Simulation summary

Formula	Space group	Case	Method	Remark	Lattice parameter c [angstrom]	Mean dopant-site bond length (CN = 6) [angstrom]	Relative change in volume per atom [%]
ScAlO3	R3	Zr substituting for Sc (site 2 of 2), 1 in 8	PBEsol	doubtful	13.54	2.149	0.946